Calculated properties

Compound & Case & Functional & Remark & Germanium-73 hyperfine tensor eigenvalue closest to zero [MHz] & Germanium-73 hyperfine tensor eigenvalue with the middle absolute value [MHz] & ⁷³Ge A-tensor eigenvalue of largest magnitude [MHz] \\
\hline
zinc-blende SiGe & P_Si–Hᵢ pair, an ordered alloy, charge +1, spin 1/2, about C3v symmetry, nucleus: Ge with 1 H at 1.85 Å and 3 Si at 2.36 Å, with the most spin & HSE06 & this charge is never the stable one; the isotropic part lacks core polarization & -15.5 & -15.5 & -83.8 \\